LDA run on monoclinic TlLa2O4F (C2/m) (remark: doubtful: it includes the strain energy of another functional's geometry) finished: formation energy = -2.99 eV per atom
SevenNet-0 (machine-learned potential) run on monoclinic CdLi2SiSe2Te2 (C2) finished: formation energy = -0.69 eV per atom
revTPSS run on t-VLaO4 (remark: doubtful: it includes the strain energy of another functional's geometry) finished: formation energy = -2.95 eV per atom
HSE06 run on In5Ga2P3Bi4 (R3m) finished: formation energy = -0.03 eV per atom
SevenNet-l3i5 (machine-learned potential) run on trigonal GaCo2Ge2 (P-3m1) finished: formation energy = -0.23 eV per atom
PBEsol run on In3GaAsSb3 (R3m) finished: formation energy = -0.09 eV per atom
HSE06 run on TiMoC (Pmn21) (remark: doubtful: it includes the strain energy of another functional's geometry) finished: formation energy = -0.58 eV per atom
r2SCAN run on hexagonal AuAgBa2P2 (P-6m2) finished: formation energy = -0.96 eV per atom